palladium rhodium telluride (PdRh3Te8) [C2/m, #12]
functional: r²SCAN+rVV10
Te 5p PDOS per atom integrated over occupied states: 4.1
mean energy of the filled tellurium 5p states measured from the Fermi level: -3.25 eV